According to HSE, CoCu3Ni (Cm, No. 8) (remark: doubtful: the cell isn't fully relaxed) has an E_form of 0.0 eV per atom.
At the HSE level, a neutral H interstitial in Y3PdIn2Al3 (P31m) (27-atom cell, from the pure elements) (remark: doubtful: it includes the strain energy of another functional's geometry) shows an E_f of 0.1 eV.
According to PBEsol+DMFT, a Ru atom occupying a Co lattice site (site 2 of 4) in Rh3Co7 (P-6m2, No. 187) (14.3% Ru doping) has a long-time d-shell moment in the paramagnet (maximum over sites) of 0.931 μB and a highest instantaneous on-site magnetic moment of the d electrons of 1.695 μB.
At the LDA level, TaSn2S3Se3 (P3m1, No. 156) shows a DOS within ~0.4 eV of EF of 0.249 states/eV per atom.
At the GGA-PBEsol level, NaLiScSbS4 (P2/m, No. 10) shows an εs of 45.
At the GGA-PBEsol level, a neutral Ge vacancy (4-fold site) in Sr2ZnGa4Ge3 (P-4m2) (40-atom cell) shows a DOS within ~0.4 eV of EF of 0.302 states/eV per atom.
At the HSE level, a Ba atom occupying a Sr lattice site (8-fold site) in Sr3Sc2O6 (I4/mmm, No. 139) (1 out of 9) shows a calculated largest eigenvalue gap in the neighborhood of the Fermi level of 3.806 eV and a calculated ε(lowest unoccupied) − ε(highest occupied) of 3.806 eV.
According to HSE, the (010) facet of Pb4SnS4Se (Cm, No. 8) (8.4 Å thick layer) has a CBM depth below vacuum of 3.1 eV.